Simulation summary

Task: estimate the r²SCAN+rVV10 result for the reaction GeCl2(g) + H* → GeHCl2* (insertion in a surface bond) at a surface Si atom on H-covered Si(111) (1.15 nm² cell).
Answer: ZPE contribution to the surface reaction barrier Ea, referenced to the adsorbed reactant -0.02 eV, ZPE correction to the apparent activation barrier, measured from the separated reactants -0.02 eV, zero-point energy correction to the adsorption energy before reaction 0.00 eV and ZPE contribution to the overall reaction energy, from the separated reactants to the product 0.04 eV